Relaxed structures from a DFT study of a Si vacancy near the interface of HfO2 on Si(001)

They can include metastable forms and reference structures, such as a clean host or a free molecule. Learned potentials proposed many of the starting structures, and made any amorphous part.

A periodic cell (H4Hf39O90Si103, charge -1, net moment 1 μB), relaxed in r2SCAN:
236
Lattice="10.8885 0 0 0 10.8885 0 -0.3885 -0.5417 31.6355" pbc="T T T"
O 1.39 9.311 0.081
O 1.19 4.166 0.288
Si 0.175 10.371 0.433
Si 5.168 10.795 0.419
Si 2.412 3.101 0.563
Si 7.416 3.193 0.721
Si 5.893 5.072 0.743
Si 10.858 5.204 0.669
Si 2.39 8.165 0.7
Si 7.581 8.818 0.683
Si 1.248 1.292 1.668
Si 6.467 1.339 1.788
Si 9.291 4.009 1.912
Si 3.991 4.176 1.911
Si 6.787 6.89 1.937
Si 3.87 9.486 1.911
Si 1.052 6.799 2.009
Si 7.929 10.55 2.724
Si 10.696 2.539 3.106
Si 10.51 8.343 3.079
Si 2.511 -0.008 3.208
Si 2.525 5.439 3.25
Si 5.241 8.085 3.236
Si 5.205 2.684 3.257
Si 8.091 5.484 3.313
Si 9.285 1.083 4.307
Si 1.165 3.963 4.499
Si 6.651 4.041 4.547
Si 1.141 9.438 4.508
Si 6.662 9.479 4.459
Si 3.879 1.306 4.598
Si 3.885 6.747 4.614
Si 9.476 6.849 4.592
Si 10.664 -0.093 5.844
Si 8.02 2.561 5.773
Si 5.306 -0.067 5.868
Si 2.516 2.664 5.925
Si 5.273 5.371 5.93
Si 10.754 5.368 5.891
Si 2.526 8.132 5.912
Si 7.996 8.13 5.882
Si 1.13 1.286 7.226
Si 6.65 1.295 7.24
Si 9.363 3.966 7.177
Si 6.642 6.766 7.245
Si 3.927 9.469 7.237
Si 3.896 4.019 7.289
Si 1.205 6.729 7.283
Si 9.338 9.468 7.274
Si 8.015 5.362 8.544
Si 2.539 -0.058 8.565
Si 7.99 -0.059 8.643
Si 5.282 2.648 8.619
Si 10.706 2.663 8.603
Si 5.268 8.105 8.613
Si 10.705 8.094 8.624
Si 2.56 5.388 8.668
Si 6.66 4.048 9.941
Si 3.881 1.284 9.964
Si 9.364 1.318 9.984
Si 1.176 4.006 10.002
Si 3.942 6.749 10.012
Si 9.351 6.702 9.971
Si 1.212 9.467 9.952
Si 6.606 9.458 9.996
Si -0.126 -0.04 11.311
Si 8.02 2.719 11.319
Si 7.953 8.045 11.324
Si 2.566 8.124 11.34
Si 5.223 -0.067 11.35
Si 2.546 2.642 11.362
Si 5.312 5.367 11.352
Si 10.721 5.377 11.375
Si 6.582 1.396 12.604
Si 9.359 9.456 12.559
Si 3.939 4.001 12.7
Si 1.242 6.742 12.7
Si 1.2 1.293 12.771
Si 9.367 4.03 12.773
Si 6.631 6.698 12.784
Si 3.885 9.457 12.77
Si 7.991 0.009 13.787
Si 10.695 8.122 13.944
Si -0.12 2.698 14.149
Si 5.276 2.67 14.117
Si 2.649 5.386 14.074
Si 5.227 8.057 14.123
Si 2.548 -0.056 14.18
Si 8.003 5.345 14.192
Si 6.689 9.566 15.145
Si 9.247 1.288 15.282
Si 9.475 6.743 15.404
Si 1.124 9.395 15.422
Si 1.316 4.068 15.504
Si 3.969 1.28 15.557
Si 6.598 4.001 15.597
Si 3.929 6.696 15.622
Si 8.126 8.325 16.434
Si 1.993 7.593 16.65
Si 10.337 10.584 16.56
Si 5.562 -0.036 16.745
Si 0.344 5.842 16.714
Si 7.693 2.269 16.768
Si 2.918 2.943 16.883
Si 5.149 5.185 17.105
O 9.189 9.469 17.206
O 6.651 1.084 17.321
O 6.998 7.638 17.343
O 4.034 4 17.567
O 10.598 0.415 18.023
H 8.4 2.811 17.956
O 5.018 9.879 17.972
H 2.188 8.022 18.054
O -0.012 5.405 18.231
O 2.338 2.305 18.271
O 5.731 5.747 18.536
Hf 5.981 8 19.037
Hf 9.236 10.231 19.315
O 7.72 8.988 19.417
Hf 1.004 1.401 19.471
O 3.917 7.896 19.599
O 1.684 10.298 19.555
Hf 3.691 10.01 19.718
O 10.581 2.842 19.796
O 8.095 0.902 19.89
O 4.346 1.073 19.935
O 8.59 6.156 19.867
Hf 10.126 4.865 19.984
O 5.986 3.025 20.053
Hf 3.956 3.181 20.245
O 10.116 8.751 20.328
O 2.494 4.574 20.508
Hf 6.839 4.963 20.464
O 5.497 9.735 20.642
O 8.516 3.785 20.678
O 6.522 7.13 20.749
O 10.495 0.383 20.79
Hf 6.26 0.896 20.785
O 2.103 1.986 21.076
O 4.828 5.073 21.081
Hf 3.356 6.635 21.168
Hf 8.381 7.861 21.19
Hf 9.223 2.014 21.395
Hf 0.871 9.594 21.497
O 0.353 5.295 21.563
O 1.536 7.659 21.606
O 2.965 10.082 21.645
O 7.634 9.912 21.9
O 7.322 1.946 22.193
O 4.064 2.897 22.272
Hf 1.674 3.832 22.309
O 9.15 6.379 22.443
O 4.436 7.688 22.364
O 6.913 4.979 22.516
O -0.211 2.841 22.57
O 5.251 0.485 22.657
Hf 3.202 0.877 22.769
Hf 5.709 9.141 22.791
O 10.212 8.765 22.884
O 3.053 5.451 22.963
Hf 0.172 6.785 23.029
O 1.098 -0.207 23.26
Hf 5.04 4.558 23.266
O 7.426 7.987 23.264
O 9.244 0.785 23.404
O 2.051 2.281 23.7
Hf 8.638 9.777 23.738
Hf 7.841 6.038 24.049
Hf 0.222 1.501 24.109
Hf 6.79 1.511 24.106
O 0.88 5.062 24.082
O 6.049 3.289 24.421
O 1.661 7.745 24.378
O 6.691 10.377 24.44
O 3.318 -0.254 24.5
O 5.736 6.031 24.563
O 5.001 8.606 24.811
O 9.945 6.679 24.866
Hf 2.649 6.011 24.983
O 3.685 4.246 25.123
O 8.561 4.446 25.23
Hf 1.676 9.589 25.306
O 5.115 1.372 25.576
O 0.267 2.877 25.564
O 8.881 9.634 25.725
O 0.727 0.41 25.808
O 8.008 1.526 25.771
Hf 10.528 4.82 25.793
O 7.662 7.063 25.876
Hf 4.792 10.307 25.934
Hf 5.706 7.307 26.183
Hf 4.38 3.003 26.46
O 3.697 6.834 26.536
O 1.429 5.682 26.564
Hf 9.42 7.791 26.609
O 0.355 8.716 26.766
O 3.07 9.508 26.799
Hf 7.79 3.31 26.851
O 5.933 4.233 26.911
O 6.274 9.272 27.072
Hf 7.994 -0.12 27.32
Hf 0.476 1.827 27.391
O 2.508 2.715 27.37
O 9.767 3.383 27.367
O 9.902 6.001 27.528
O 4.486 0.376 27.943
O 9.814 0.501 27.895
O 7.041 1.719 27.991
Hf 2.339 6.685 28.149
O 6.246 6.8 28.246
O 8.865 8.909 28.246
O 1.429 0.23 28.567
O 7.832 4.331 28.746
O 3.687 5.324 28.733
Hf -0.062 9.739 28.733
O 4.729 2.992 28.792
Hf 5.867 4.929 28.897
Hf 3.158 9.94 28.861
Hf 10.086 4.624 29.041
O 1.679 8.474 29.013
O 0.527 2.984 29.11
Hf 2.499 3.648 29.184
O 1.197 5.382 29.193
O 4.475 8.514 29.231
O 6.937 -0.374 29.251
Hf 5.613 1.207 29.308
Hf 6.494 8.545 29.353
O 4.259 0.009 30.601
O 10.206 10.189 30.554
O 2.783 2.472 30.755
O 5.459 4.972 30.815
O 7.777 7.866 30.849
H 7.216 2.354 30.858
O 9.761 5.111 30.918
H 2.704 6.924 31.217
O 5.873 9.083 31.561

A periodic cell (H4Hf39O90Si103), relaxed in r2SCAN:
236
Lattice="10.8885 0 0 0 10.8885 0 -0.3885 -0.5417 31.6355" pbc="T T T"
O 1.778 9.338 0.089
O 1.175 4.034 0.206
Si 5.359 10.425 0.383
Si 2.338 2.899 0.476
Si 0.029 5.135 0.632
Si 0.367 10.033 0.604
Si 7.465 3.131 0.674
Si 2.657 8.069 0.677
Si 5.78 4.914 0.871
Si 6.674 1.134 1.713
Si 1.196 1.163 1.689
Si 3.906 3.957 1.877
Si 9.341 3.964 1.89
Si 1.22 6.717 1.891
Si 4.02 9.395 1.997
Si 6.73 6.651 2.126
Si 10.756 8.457 2.758
Si 8.213 10.639 2.994
Si 10.729 2.522 3.14
Si 5.33 2.557 3.147
Si 2.637 0.005 3.184
Si 2.619 5.389 3.235
Si 8.237 5.418 3.354
Si 5.385 8.111 3.369
Si 9.556 7.012 4.425
Si 1.197 9.51 4.441
Si 9.312 1.223 4.488
Si 1.198 3.994 4.489
Si 6.691 4.013 4.516
Si 6.764 9.594 4.536
Si 3.959 1.337 4.59
Si 3.941 6.743 4.618
Si 10.797 5.49 5.805
Si 10.732 -0.05 5.86
Si 5.329 -0.033 5.911
Si 2.567 2.701 5.907
Si 8.051 2.664 5.879
Si 5.324 5.365 5.915
Si 2.538 8.148 5.87
Si 8.084 8.181 5.868
Si 1.199 1.32 7.228
Si 9.407 4.105 7.171
Si 6.708 6.788 7.205
Si 3.929 9.498 7.227
Si 6.679 1.332 7.279
Si 3.944 4.037 7.29
Si 1.24 6.767 7.272
Si 9.411 9.497 7.285
Si 2.573 -0.029 8.584
Si 8.036 -0.033 8.644
Si 5.31 2.676 8.647
Si 10.749 2.73 8.563
Si 8.055 5.431 8.569
Si 5.304 8.127 8.57
Si 10.754 8.123 8.638
Si 2.598 5.416 8.652
Si 6.693 4.091 9.942
Si 3.909 1.312 9.982
Si 9.401 1.375 9.959
Si 1.208 4.044 9.993
Si 3.979 6.785 9.991
Si 9.383 6.755 9.993
Si 1.242 9.505 9.965
Si 6.631 9.485 9.978
Si -0.107 0.007 11.302
Si 8.047 2.753 11.312
Si 5.335 5.403 11.346
Si 7.97 8.089 11.331
Si 2.6 8.154 11.334
Si 5.252 -0.045 11.351
Si 2.564 2.674 11.364
Si -0.14 5.407 11.375
Si 6.604 1.429 12.597
Si 9.372 9.508 12.554
Si 3.957 4.037 12.694
Si 1.267 6.776 12.695
Si 1.215 1.327 12.772
Si 9.388 4.061 12.771
Si 6.646 6.734 12.783
Si 3.905 9.486 12.773
Si 8.003 0.048 13.791
Si 10.709 8.161 13.928
Si 5.286 2.697 14.11
Si 2.664 5.415 14.071
Si 5.239 8.084 14.126
Si 2.557 -0.029 14.179
Si -0.108 2.725 14.151
Si 8.013 5.373 14.184
Si 6.692 9.602 15.141
Si 9.256 1.321 15.289
Si 9.482 6.78 15.384
Si 1.126 9.427 15.423
Si 1.325 4.099 15.499
Si 3.973 1.311 15.557
Si 6.606 4.027 15.59
Si 3.933 6.725 15.623
Si 8.122 8.349 16.42
Si 1.992 7.621 16.645
Si 10.325 10.603 16.564
Si 5.563 -0.007 16.746
Si 0.342 5.872 16.698
Si 7.695 2.298 16.77
Si 2.914 2.97 16.888
Si 5.15 5.206 17.095
O 9.176 9.491 17.206
O 6.652 1.113 17.322
O 6.985 7.649 17.311
O 4.04 4.018 17.587
O 10.567 0.435 18.032
H 8.392 2.843 17.963
O 5.012 9.908 17.971
H 2.174 8.048 18.051
O -0.031 5.421 18.207
O 2.34 2.353 18.298
O 5.733 5.769 18.526
Hf 5.971 8.011 19.003
Hf 9.188 10.256 19.32
O 7.696 8.991 19.392
Hf 0.971 1.41 19.457
O 3.908 7.934 19.573
O 1.665 10.321 19.554
Hf 3.672 10.03 19.715
O 10.552 2.853 19.797
O 8.562 6.163 19.843
O 8.042 0.927 19.905
O 4.288 1.104 19.924
Hf 10.097 4.873 19.948
O 5.938 3.042 20.047
Hf 3.887 3.208 20.152
O 10.095 8.774 20.308
Hf 6.815 4.987 20.441
O 2.442 4.59 20.456
O 8.479 3.791 20.645
O 5.486 9.796 20.643
O 6.501 7.152 20.737
O 10.458 0.403 20.794
Hf 6.202 0.99 20.784
O 4.782 5.102 21.03
O 2.041 1.993 21.077
Hf 3.31 6.67 21.126
Hf 8.366 7.873 21.179
Hf 9.189 2.037 21.392
O 0.316 5.295 21.537
Hf 0.83 9.611 21.492
O 1.495 7.676 21.572
O 2.924 10.102 21.656
O 7.688 9.867 21.867
O 7.295 1.973 22.219
O 3.983 2.936 22.207
Hf 1.64 3.839 22.271
O 4.417 7.7 22.322
O 9.119 6.359 22.425
O 6.876 4.939 22.496
O -0.257 2.856 22.59
O 5.205 0.522 22.66
Hf 3.167 0.907 22.748
Hf 5.711 9.157 22.72
O 2.967 5.507 22.893
O 10.187 8.739 22.861
Hf 0.138 6.779 22.994
Hf 4.954 4.579 23.158
O 7.393 7.959 23.249
O 1.02 -0.197 23.287
O 9.188 0.812 23.462
O 2.018 2.308 23.703
Hf 8.63 9.771 23.735
Hf 7.84 6.005 24.026
Hf 0.192 1.536 24.131
Hf 6.831 1.489 24.148
O 0.825 5.054 24.078
O 6.727 10.376 24.336
O 5.824 3.212 24.39
O 1.583 7.78 24.356
O 5.728 5.989 24.495
O 3.217 -0.132 24.559
O 4.913 8.711 24.721
O 9.915 6.642 24.855
O 3.627 4.335 24.956
Hf 2.546 6.051 24.955
O 8.502 4.411 25.314
Hf 1.576 9.616 25.31
O 0.281 2.875 25.645
O 5.245 1.28 25.678
O 8.824 9.631 25.747
O 0.628 0.417 25.845
Hf 10.514 4.81 25.813
O 7.639 7.097 25.803
O 7.999 1.517 25.856
Hf 5.652 7.31 25.982
Hf 4.654 10.311 25.956
Hf 4.435 3.056 26.155
O 3.657 6.876 26.446
O 1.429 5.676 26.59
Hf 9.39 7.775 26.584
O 0.284 8.75 26.77
O 2.948 9.573 26.834
Hf 7.787 3.268 26.989
O 6.178 9.252 27.035
O 5.86 4.071 27.07
Hf 7.951 -0.162 27.376
O 2.813 2.74 27.394
Hf 0.378 1.757 27.455
O 9.764 3.339 27.475
O 9.91 5.986 27.536
O 6.052 6.708 27.91
O 9.752 0.462 28.03
O 4.417 0.367 28.079
O 7.046 1.643 28.117
Hf 2.495 6.715 28.183
O 8.83 8.845 28.253
O 1.318 0.169 28.671
O 7.825 4.327 28.793
O 3.808 5.305 28.781
Hf -0.157 9.611 28.84
Hf 3.034 9.955 28.911
O 0.688 2.993 29.043
Hf 10.283 4.653 29.044
Hf 5.955 4.996 29.017
O 4.19 8.272 28.986
O 1.571 8.424 29.012
Hf 6.2 8.431 29.043
Hf 2.687 3.591 29.194
O 1.337 5.375 29.224
O 6.875 10.348 29.277
Hf 5.618 1.15 29.424
O 4.973 3.082 29.457
O 7.104 6.868 30.148
O 4.343 -0.306 30.638
O 2.72 2.212 30.69
H 7.396 2.372 30.839
O 10.154 9.688 30.778
O 9.821 5.107 30.9
O 5.394 5.454 31.13
H 3.012 6.894 31.183
O 5.753 8.486 31.36
Si 6.329 6.888 31.573

A periodic cell (H4Hf39O90Si103), relaxed in r2SCAN:
236
Lattice="10.8885 0 0 0 10.8885 0 -0.3885 -0.5417 31.6355" pbc="T T T"
O 1.327 4.289 0.253
Si 5.333 10.831 0.521
Si 2.553 3.227 0.567
Si 0.076 5.305 0.633
Si 2.721 8.325 0.615
Si 7.539 3.242 0.691
Si 5.998 5.1 0.721
Si 7.679 8.808 0.671
Si 1.439 1.357 1.548
Si 6.658 1.384 1.814
Si 1.127 7.049 1.834
Si 9.418 4.064 1.878
Si 4.117 4.267 1.917
Si 6.903 6.892 1.931
Si 4.087 9.512 2.031
Si 8.132 10.526 2.715
Si 10.792 2.543 3.02
Si 2.598 5.601 3.144
Si 10.556 8.41 3.123
Si 2.613 0.017 3.174
Si 5.318 2.722 3.241
Si 8.198 5.492 3.309
Si 5.411 8.076 3.304
Si 9.4 1.111 4.294
Si 1.279 4.026 4.389
Si 6.749 4.068 4.547
Si 1.231 9.488 4.5
Si 6.831 9.502 4.465
Si 3.978 1.346 4.567
Si 3.973 6.777 4.615
Si 9.575 6.856 4.595
Si 5.412 -0.043 5.832
Si 10.765 -0.05 5.848
Si 8.123 2.588 5.76
Si 2.61 2.725 5.868
Si -0.03 5.368 5.859
Si 5.357 5.391 5.925
Si 8.116 8.146 5.901
Si 2.62 8.172 5.901
Si 1.226 1.346 7.199
Si 6.74 1.319 7.22
Si 9.454 3.992 7.164
Si 6.723 6.794 7.238
Si 4.024 9.506 7.219
Si 3.979 4.042 7.278
Si 1.293 6.751 7.257
Si 9.442 9.499 7.279
Si 2.623 -0.02 8.539
Si 8.092 5.382 8.531
Si 8.064 -0.042 8.633
Si -0.104 2.689 8.595
Si 5.358 2.662 8.603
Si -0.097 8.107 8.615
Si 5.344 8.13 8.604
Si 2.635 5.41 8.654
Si 6.73 4.065 9.926
Si 1.29 9.493 9.93
Si 3.953 1.305 9.956
Si 9.433 1.34 9.972
Si 1.244 4.032 9.995
Si 9.42 6.724 9.961
Si 4.011 6.772 10.001
Si 6.674 9.48 9.991
Si 5.279 -0.055 11.347
Si -0.066 -0.028 11.295
Si 8.075 2.73 11.311
Si 5.371 5.378 11.338
Si 2.625 8.143 11.328
Si 8.012 8.058 11.316
Si 2.605 2.657 11.353
Si -0.112 5.392 11.369
Si 9.411 9.474 12.548
Si 6.63 1.412 12.6
Si 3.991 4.016 12.693
Si 1.292 6.763 12.69
Si 1.251 1.305 12.76
Si 9.414 4.043 12.765
Si 6.679 6.71 12.774
Si 3.931 9.471 12.768
Si 8.028 0.014 13.78
Si -0.152 8.136 13.935
Si -0.081 2.701 14.139
Si 5.31 2.675 14.119
Si 2.688 5.393 14.064
Si 5.264 8.059 14.115
Si 2.583 -0.05 14.181
Si 8.037 5.348 14.184
Si 6.712 9.575 15.138
Si 9.279 1.293 15.275
Si 9.503 6.757 15.384
Si 1.15 9.406 15.428
Si 1.345 4.079 15.495
Si 3.993 1.288 15.567
Si 6.628 4.006 15.599
Si 3.956 6.702 15.617
Si 8.137 8.32 16.42
Si 2.016 7.597 16.646
Si 10.341 10.579 16.56
Si 0.359 5.851 16.698
Si 5.584 -0.037 16.751
Si 7.72 2.267 16.762
Si 2.927 2.95 16.891
Si 5.162 5.182 17.099
O 9.187 9.468 17.209
O 6.683 1.077 17.322
O 7.005 7.621 17.322
O 4.048 4 17.592
O 10.569 0.42 18.03
H 8.424 2.804 17.955
O 5.034 9.879 17.988
H 2.208 8.02 18.053
O -0.031 5.408 18.209
O 2.335 2.339 18.297
O 5.731 5.75 18.54
Hf 5.968 7.983 18.997
Hf 9.185 10.244 19.307
O 7.673 8.991 19.402
Hf 0.965 1.405 19.454
O 3.91 7.912 19.603
O 1.664 10.309 19.557
Hf 3.674 10.019 19.722
O 10.534 2.842 19.79
O 8.537 6.158 19.846
O 8.033 0.91 19.912
O 4.298 1.088 19.925
Hf 10.073 4.868 19.94
O 5.932 3.033 20.066
Hf 3.887 3.191 20.189
O 10.079 8.76 20.3
O 2.436 4.58 20.486
Hf 6.789 4.973 20.46
O 8.461 3.789 20.667
O 5.456 9.785 20.693
O 10.453 0.39 20.786
Hf 6.198 0.949 20.8
O 6.476 7.139 20.752
O 2.043 1.986 21.075
O 4.77 5.09 21.067
Hf 3.332 6.661 21.158
Hf 8.337 7.875 21.177
Hf 9.168 2.025 21.381
O 0.288 5.3 21.526
Hf 0.828 9.599 21.477
O 1.492 7.663 21.59
O 2.916 10.1 21.658
O 7.638 9.874 21.881
O 7.276 1.958 22.235
O 3.989 2.908 22.236
Hf 1.615 3.834 22.266
O 9.075 6.363 22.428
O 4.379 7.711 22.389
O 6.83 4.918 22.536
O -0.262 2.842 22.559
O 5.191 0.519 22.695
Hf 3.152 0.886 22.779
O 10.161 8.748 22.844
Hf 5.672 9.163 22.79
O 2.988 5.459 22.937
Hf 0.106 6.791 22.98
Hf 4.939 4.538 23.247
O 1.038 -0.228 23.287
O 7.362 7.976 23.271
O 9.205 0.781 23.403
O 1.996 2.294 23.692
Hf 8.603 9.775 23.726
O 0.806 5.09 24.047
Hf 7.747 6.031 24.011
Hf 0.172 1.494 24.064
Hf 6.739 1.476 24.136
O 1.579 7.776 24.378
O 6.704 10.367 24.361
O 5.801 3.191 24.471
O 5.638 6.03 24.544
O 3.237 -0.197 24.579
O 9.864 6.696 24.841
Hf 2.577 6.038 24.933
O 4.926 8.67 24.862
O 3.571 4.27 25.112
O 8.463 4.438 25.213
Hf 1.593 9.609 25.326
O 0.161 2.913 25.493
Hf 10.436 4.859 25.737
O 8.806 9.632 25.741
O 0.658 0.451 25.847
O 5.15 1.286 25.772
O 7.983 1.514 25.799
O 7.576 7.035 25.859
Hf 4.618 10.289 26.093
Hf 5.632 7.315 26.16
Hf 4.357 3.017 26.39
O 1.354 5.656 26.511
O 3.62 6.861 26.507
Hf 9.309 7.768 26.561
O 0.231 8.73 26.755
Hf 7.72 3.31 26.868
O 5.891 4.25 26.873
O 2.871 9.587 26.931
O 6.234 9.305 27.087
Hf 7.945 -0.108 27.34
Hf 0.348 1.943 27.276
O 2.406 2.601 27.326
O 9.716 3.399 27.336
O 9.849 6.007 27.508
O 9.88 0.419 27.965
O 7.027 1.712 28.033
O 4.357 0.246 28.136
Hf 2.268 6.602 28.084
O 6.177 6.814 28.227
O 8.79 8.849 28.279
O 4.675 2.942 28.686
O 7.784 4.339 28.718
O 3.643 5.252 28.671
Hf -0.184 9.558 28.714
Hf 5.802 4.941 28.866
O 1.602 8.335 28.899
Hf 10.047 4.62 29.029
O 0.464 2.922 29.087
Hf 2.457 3.579 29.135
O 1.155 5.302 29.15
Hf 3.129 9.783 29.156
O 6.924 -0.377 29.262
Hf 5.552 1.19 29.343
O 4.482 8.444 29.389
Hf 6.529 8.527 29.388
O 1.321 0.001 29.654
O 4.337 0.02 30.733
O 2.87 2.512 30.736
O 10.32 9.613 30.695
H 7.307 2.381 30.831
O 5.473 4.97 30.786
O 7.797 7.796 30.817
O 9.784 5.121 30.894
Si 0.789 10.34 31.202
H 3.042 6.882 31.294
O 1.972 9.174 31.344
O 5.986 9.108 31.578

A periodic cell (H4Hf39O90Si103), relaxed in r2SCAN:
236
Lattice="10.8885 0 0 0 10.8885 0 -0.3885 -0.5417 31.6355" pbc="T T T"
O 1.278 4.148 0.232
Si 7.707 8.368 0.184
Si 5.31 10.645 0.378
Si 2.423 2.988 0.555
Si 7.507 3.167 0.652
Si 5.91 4.977 0.685
Si 0.023 5.117 0.657
Si 9.669 9.758 0.69
Si 1.763 8.472 0.966
Si 1.168 1.238 1.582
O 0.044 8.925 1.576
Si 6.616 1.282 1.735
Si 6.792 6.837 1.819
Si 3.757 9.536 1.808
Si 4.099 4.007 1.866
Si 9.354 3.966 1.911
Si 1.335 6.503 2.024
Si 8.305 -0.032 2.774
Si 2.588 0.172 3.147
Si -0.013 2.612 3.103
Si 5.286 8.16 3.085
Si 5.365 2.621 3.236
Si 8.133 5.497 3.218
Si 0.138 8.081 3.219
Si 2.83 5.32 3.298
Si 6.806 9.564 4.284
Si 9.458 1.295 4.419
Si 1.282 4.027 4.513
Si 6.737 4.077 4.519
Si 9.46 6.88 4.534
Si 1.336 9.597 4.539
Si 3.989 1.349 4.606
Si 4.049 6.82 4.587
Si 5.45 -0.027 5.805
Si 8.121 2.682 5.822
Si -0.024 5.475 5.849
Si 8.044 8.222 5.82
Si 10.766 -0.019 5.874
Si 2.62 2.713 5.934
Si 5.384 5.422 5.918
Si 2.657 8.181 5.902
Si 1.247 1.338 7.245
Si 6.745 1.349 7.223
Si 9.471 4.082 7.178
Si 6.745 6.823 7.225
Si 4.066 9.527 7.21
Si 9.412 9.519 7.248
Si 3.989 4.081 7.282
Si 1.295 6.81 7.27
Si 2.653 -0.019 8.557
Si 8.07 -0.009 8.629
Si -0.09 2.73 8.591
Si 5.363 2.694 8.606
Si 8.111 5.44 8.551
Si 5.361 8.147 8.602
Si 10.777 8.152 8.611
Si 2.636 5.441 8.653
Si 6.738 4.101 9.924
Si 1.291 9.52 9.935
Si 3.964 1.335 9.964
Si 9.439 1.378 9.964
Si 1.255 4.062 10.001
Si 4.014 6.801 10
Si 9.433 6.766 9.981
Si 6.683 9.51 9.989
Si -0.058 0.012 11.293
Si 5.29 -0.026 11.349
Si 8.08 2.762 11.309
Si 5.374 5.406 11.339
Si 8.018 8.096 11.326
Si 2.624 8.164 11.331
Si 2.611 2.684 11.359
Si -0.102 5.42 11.377
Si 6.639 1.44 12.602
Si 9.419 9.511 12.552
Si 3.998 4.043 12.696
Si 1.3 6.784 12.701
Si 1.254 1.337 12.766
Si 9.419 4.069 12.768
Si 6.683 6.74 12.776
Si 3.934 9.499 12.764
Si 8.035 0.044 13.788
Si -0.15 8.161 13.938
Si -0.08 2.729 14.147
Si 5.317 2.7 14.118
Si 2.693 5.415 14.074
Si 5.266 8.087 14.115
Si 2.587 -0.024 14.178
Si 8.042 5.375 14.186
Si 6.715 9.602 15.14
Si 9.282 1.321 15.286
Si 9.505 6.782 15.393
Si 1.155 9.431 15.425
Si 1.347 4.101 15.503
Si 3.996 1.313 15.56
Si 6.633 4.031 15.598
Si 3.962 6.729 15.619
Si 8.136 8.346 16.43
Si 2.021 7.624 16.645
Si 10.349 10.603 16.565
Si 0.364 5.874 16.712
Si 5.576 -0.015 16.752
Si 7.717 2.291 16.772
Si 2.929 2.965 16.895
Si 5.166 5.206 17.099
O 9.198 9.487 17.205
O 6.672 1.105 17.315
O 7.003 7.659 17.333
O 4.049 4.025 17.564
O 10.589 0.434 18.03
H 8.417 2.828 17.966
H 2.216 8.056 18.047
O 5.017 9.9 17.975
O -0.014 5.427 18.22
O 2.351 2.335 18.294
O 5.742 5.766 18.532
Hf 5.97 8.004 19.029
Hf 9.216 10.241 19.316
O 7.701 8.995 19.421
Hf 0.988 1.405 19.472
O 3.899 7.895 19.595
O 1.659 10.302 19.567
Hf 3.663 10.004 19.728
O 10.568 2.849 19.801
O 8.06 0.899 19.894
O 4.309 1.068 19.942
O 8.575 6.164 19.873
Hf 10.108 4.871 19.966
O 5.951 3.02 20.058
Hf 3.916 3.174 20.227
O 10.092 8.76 20.332
O 2.449 4.561 20.501
Hf 6.812 4.967 20.458
O 8.49 3.784 20.65
O 5.469 9.741 20.649
O 6.501 7.136 20.747
O 10.465 0.392 20.794
Hf 6.225 0.905 20.794
O 2.058 1.971 21.094
O 4.788 5.066 21.062
Hf 3.313 6.625 21.157
Hf 8.359 7.865 21.196
Hf 9.188 2.022 21.389
Hf 0.832 9.596 21.512
O 0.312 5.29 21.562
O 1.497 7.66 21.617
O 2.928 10.085 21.667
O 7.603 9.908 21.915
O 7.293 1.943 22.196
O 4.008 2.888 22.261
Hf 1.626 3.818 22.302
O 4.405 7.67 22.34
O 6.88 4.961 22.502
O 9.11 6.368 22.453
O -0.264 2.832 22.59
O 5.208 0.484 22.68
Hf 3.158 0.882 22.784
Hf 5.671 9.131 22.768
O 10.156 8.749 22.884
O 3.002 5.437 22.958
Hf 0.13 6.778 23.033
Hf 4.998 4.526 23.234
O 1.023 -0.22 23.293
O 7.379 7.971 23.269
O 9.174 0.783 23.451
O 1.996 2.281 23.714
Hf 8.587 9.761 23.757
Hf 7.814 6.016 24.045
Hf 0.167 1.5 24.135
Hf 6.783 1.489 24.115
O 0.822 5.044 24.089
O 5.994 3.249 24.375
O 1.579 7.741 24.403
O 5.691 6.001 24.514
O 6.647 10.36 24.458
O 3.207 -0.204 24.561
O 4.892 8.64 24.748
O 9.902 6.664 24.879
Hf 2.578 5.985 24.979
O 3.64 4.238 25.142
O 8.517 4.424 25.257
Hf 1.568 9.581 25.341
O 5.105 1.361 25.633
O 0.22 2.86 25.609
O 7.974 1.503 25.82
Hf 10.491 4.805 25.811
O 8.829 9.624 25.754
O 0.617 0.398 25.863
O 7.608 7.068 25.856
Hf 4.702 10.306 25.917
Hf 5.62 7.283 26.061
Hf 4.308 2.981 26.48
O 3.615 6.866 26.487
O 1.384 5.665 26.586
Hf 9.371 7.776 26.614
O 2.962 9.512 26.836
Hf 7.76 3.28 26.88
O 5.902 4.154 26.909
O 0.285 8.732 26.851
O 6.136 9.203 27.064
Hf 7.964 -0.142 27.363
Hf 0.393 1.799 27.446
O 2.432 2.646 27.418
O 9.733 3.365 27.417
O 9.859 5.988 27.542
O 4.405 0.328 27.968
O 6.006 6.73 28.048
O 9.737 0.456 28.058
O 7.046 1.689 28.063
Hf 2.336 6.694 28.155
O 8.821 8.873 28.264
O 1.284 0.168 28.727
O 3.636 5.265 28.666
O 4.692 2.95 28.771
O 7.791 4.343 28.763
Hf 5.826 4.907 28.874
Hf -0.213 9.632 28.914
Hf 3.007 9.95 28.855
Hf 10.063 4.644 29.061
O 1.53 8.45 29.095
Hf 6.172 8.463 29.131
O 6.845 -0.475 29.205
O 0.478 2.984 29.156
Hf 2.456 3.617 29.214
O 1.18 5.389 29.216
O 4.176 8.333 29.191
Hf 5.568 1.162 29.298
O 7.306 7.23 30.314
O 4.353 -0.122 30.598
O 2.797 2.365 30.738
H 7.37 2.33 30.809
O 5.302 4.864 30.779
O 9.959 9.583 30.881
O 9.806 5.16 30.968
H 1.192 8.038 31.153
O 6.04 8.953 31.513
